Calculated properties

We ran r2SCAN+rVV10 on KZnF3(100) on top of ZnCr2O4(100) and found that its shortest nearest-neighbour distance across the interface is 1.85 Å and its dipole potential step across the interface is -1.70 eV. When TiTaC2 [R-3m] (partner: Al(001)) is calculated with a learned potential, on a structure that it relaxed and DFT didn't, the interfacial work of adhesion to (001)-oriented aluminum, with both relaxation and energies from an ML potential rather than DFT is 1.98 J m⁻². We ran r2SCAN+rVV10 on Fm-3m SrO(100) on Pnma GeSe(001) and found that its work of separation W_sep is 0.786 J m⁻², its shortest nearest-neighbour distance across the interface is 1.87 Å and its dipole potential step across the interface is -2.32 eV. We ran r2SCAN+rVV10 on P2/c InNbO4(010) on I-42d CuBS2(101) and found that its work of separation W_sep is 0.950 J m⁻², its shortest nearest-neighbour distance across the interface is 1.94 Å and its dipole potential step across the interface is -0.205 eV. We ran r2SCAN+rVV10 on I-42m V3S(110) on Fm-3m LaSe(100) and found that its work of separation W_sep is 1.84 J m⁻², its shortest nearest-neighbour distance across the interface is 2.49 Å and its contact potential across the interface is 1.17 eV. We ran r2SCAN+rVV10 on P63mc CdSe(10-10) on I41/a BaWO4(101) and found that its work of separation W_sep is 0.475 J m⁻², its shortest nearest-neighbour distance across the interface is 2.27 Å and its dipole potential step across the interface is 1.77 eV. We ran r2SCAN+rVV10 with HSE06 band edges on Re(0001) on top of In2O3(0001) (corundum structure) and found that its Ec − EF at the interface is -0.239 eV. When TbMg(100) on top of CdF2(111), fit 3 is calculated with r2SCAN+rVV10 (remark: this method failed a lab check: work of separation), the work of separation W_sep is 3.10 J m⁻². When P3121 BeF2(10-10) on Pca21 HfO2(110) is calculated with r2SCAN+rVV10 with HSE06 band edges, the valence band offset (BeF2 relative to HfO2) is -3.06 eV and the conduction band offset (BeF2 relative to HfO2) is 1.96 eV. When Fm-3m VN(100) on Fm-3m CaS(100), fit 2 is calculated with r2SCAN+rVV10 (remark: this method failed a lab check: work of separation), the work of separation W_sep is 0.655 J m⁻². We ran r2SCAN+rVV10 on Be(0001) on top of 4H SiC(10-10) and found that its shortest nearest-neighbour distance across the interface is 1.84 Å and its dipole potential step across the interface is 0.710 eV. We ran r2SCAN on NaLa2CuGa2Ta2O12 [P4_2/n] and found that its magnetic moment is 0.00 μB/atom. We ran r2SCAN on RbBaZn[B(OH)4]F4 [I-4] and found that its computed minimum direct band gap is 4.88 eV. We ran r2SCAN+rVV10 on Fm-3m Th(100) on Fm-3m SrO(100), fit 2 and found that its shortest nearest-neighbour distance across the interface is 2.56 Å and its dipole potential step across the interface is 2.87 eV. We ran r2SCAN+rVV10 with HSE06 band edges on CdF2(111) on NaBiO3(0001) and found that its valence band offset (CdF2 relative to NaBiO3) is -2.40 eV and its conduction band offset (CdF2 relative to NaBiO3) is 0.194 eV. We ran r2SCAN+rVV10 on P63/mmc Ru(0001) on Fm-3m SrF2(111) and found that its shortest nearest-neighbour distance across the interface is 2.53 Å and its dipole potential step across the interface is 1.49 eV.